hybrid DFT (HSE06) gives a Cd-for-Ga substitution in Ga3U (Pm-3m) (1 of 24 replaced) a DOS near EF (about ±0.4 eV) of 0.327 states/eV per atom and a total spin magnetic moment of the cell of 0.000 μB.